DFT results

crystal; space group; method; minimum Rh–O interatomic distance [angstrom]; minimum Fe–O interatomic distance [angstrom]; minimum Sr–O interatomic distance [angstrom]
trigonal Sr₄FeRh₂O₉; P321; r2SCAN+U; 1.98; 2.05; 2.41